First-principles data

Y6N5F (C2/m, no. 12) by PET-MAD-S 1.6 (machine-learned potential) => heat of formation -2.2 eV atom⁻¹
trirutile zinc tantalate by DFT (PBEsol) => lowest optical phonon frequency at Γ (imaginary shown as negative) 39.75 cm-1, mean high-frequency relative permittivity 5.694, strong-absorption onset (α = 10 μm⁻¹) 3.463 eV, reflectance at 589 nm 19.54 %, optical constant n at 589 nm 2.585, imaginary refractive index (589 nm) 0.000
CaPb2Te3 (Immm), -0.5% uniaxial strain along [010] by PBE0 => calculated smallest valence-to-conduction band gap at the same k-point 2.510 eV
Zn4Cd2S5Te (P3, no. 143) by DFT (PBEsol) => effective mass of electrons 0.14 m0
Au3SbO4 (P-43n, no. 218) by MACE-MPA-0 (machine-learned potential) => heat of formation -0.3 eV atom⁻¹
ordered In0.625Ga0.375S (Pm, no. 6) by GW (G0W0 from PBEsol) => calculated VBM–CBM gap 1.7 eV
InVNbC (P-3m1, no. 164) by DFT (PBEsol) => C33 277.1 GPa, C44 111.1 GPa, ν_VRH 0.242, longitudinal sound speed in the polycrystalline material 6.183 km/s, transverse sound velocity vt of the polycrystalline aggregate 3.609 km/s, ΘD (elastic) 491.0 K
CdK2SiTe4 (I-42m, no. 121) by DFT (PBEsol) => V/N 32 Å³ per atom
Sn3SeTe5 (P3m1) by rev-vdW-DF2 => calculated VBM–CBM gap 0.0 eV
AlCu2Rh2Ti3 (Pmm2, no. 25), +1.6% (001) biaxial strain by r2SCAN meta-GGA => DOS within ~0.2 eV of EF 0.847 states/eV per atom, strain energy 1.743 meV per atom, average in-plane normal stress (+ tensile, − compressive) 1.381 GPa
ZnPt2Fe (P4/mmm, no. 123) by N12 (remark: doubtful) => magnetocrystalline anisotropy K per atom (K > 0 for an easy axis) 0.136 meV per atom, uniaxial magnetocrystalline anisotropy constant Ku (positive for easy axis) 1.584 MJ/m³
ordered HfGa0.75Al0.25 (Pmm2, no. 25) by DFT (PBEsol) => DOS within ~0.2 eV of EF 0.553 states/eV per atom, G_VRH 67.57 GPa, aggregate Young's modulus Y (VRH) 172.5 GPa, ν_VRH 0.276, longitudinal sound speed in the polycrystalline material 4.506 km/s, transverse sound velocity vt of the polycrystalline aggregate 2.505 km/s